EtSH adsorbed on Ge(100)-(2×1), with one Cl on each dimer atom, coverage 0.78 per nm², intact / ωB97M-V//r2SCAN+rVV10 (remark: not checked against measurements) / adsorption energy E_ads (negative = exothermic): -0.28 eV
GaMe2(OiPr) adsorbed on α-cristobalite SiO2(101) with 4.9 single silanols per nm², coverage 0.61 per nm², intact / r2SCAN+rVV10 (remark: this method missed its lab check; counts from the monomer, though the vapour can be largely dimers) / adsorption energy E_ads (negative = exothermic): -1.47 eV
RuCp2 adsorbed on Si(100)-(2×1), with one NH2 and one H on each dimer, and every NH2 on the same side of the row, coverage 0.85 per nm², intact / ωB97M-V//r2SCAN+rVV10 (remark: not checked against measurements) / adsorption energy E_ads (negative = exothermic): -0.72 eV
HCN adsorbed on Ru(0001) with an F precoverage of 7.9 nm⁻², 1.02 nm² cell / rev-vdW-DF2 (remark: this method missed its lab check on clean surfaces) / E_ads (negative if bound): -1.25 eV / ΔE_ads relative to the clean surface (positive = weaker adsorption): 0.80 eV
CF/α-Al₂O₃(0001) adsorption system, bare surface, coverage 0.73 per nm², intact / r2SCAN+rVV10 (remark: not checked against measurements; at best metastable, as a reacted form is lower in r2SCAN+rVV10) / adsorption energy E_ads (negative = exothermic): -1.75 eV
CpH adsorbed on Ni(111) / RPBE//rev-vdW-DF2 (remark: the same calculation in rev-vdW-DF2 missed its lab check) / E_ads (negative if bound): -0.25 eV / formation energy relative to CH₄(g) and H₂(g): 6.25 eV
RuO₄ on chlorine-terminated monoclinic HfO₂(1̄11) with terminal and bridging Cl densities of 2.3 and 6.9 per nm², coverage 0.76 per nm², intact / ωB97M-V//r2SCAN+rVV10 (remark: not checked against measurements) / adsorption energy E_ads (negative = exothermic): -0.39 eV
2,2,6,6-tetramethyl-3,5-heptanedione (enol) adsorbed on β-Si3N4(0001) with 6.0 NH2 and 6.0 NH per nm², coverage 0.67 per nm², intact / rev-vdW-DF2//r2SCAN+rVV10 (remark: not checked against measurements) / adsorption energy E_ads (negative = exothermic): -0.64 eV
TaCl5 adsorbed on hydroxylated monoclinic ZrO2(-111), with 4.5 bridging OH per nm², coverage 0.75 per nm², intact / HSE06-D3//r2SCAN+rVV10 (remark: not checked against measurements; a bond of the surface opens) / adsorption energy E_ads (negative = exothermic): -3.32 eV
TiCl₄(ads) on bare cubic-phase TaN(100), distorted, coverage 0.65 per nm², intact / RPA@PBEsol//r2SCAN+rVV10 (remark: not checked against measurements; the thin slab distorts; the surface is metastable, as it has a lower form) / adsorption energy E_ads (negative = exothermic): -5.18 eV
NH3 adsorbed on GaN(0001), with NH2 on three in four of the top Ga atoms and NH3 on the rest, coverage 0.95 per nm², intact / RPA+rSE@PBEsol//r2SCAN+rVV10 (remark: not checked against measurements; the slab has an unscreened polarization field) / adsorption energy E_ads (negative = exothermic): -0.27 eV
Al(Me-amd)I2 adsorbed on Al/Co-terminated CoAl(110), Me-amd: N,N'-dimethylacetamidinate / optB88-vdW//rev-vdW-DF2 (remark: the same calculation in rev-vdW-DF2 missed its lab check; an adsorbate has partly split) / E_ads (negative if bound): -3.37 eV / formation energy relative to Al(s), CH₄(g), NH₃(g), HI(g) and H₂(g): -2.50 eV